With PBEsol, we obtain for the C_N defect (next to 3 Hf, 1 Sc and 2 Zr) in ZrHf2ScN4 in No. 10 (1 out of 16) a density of states within about 0.4 eV of the Fermi level of 0.275 states/eV per atom.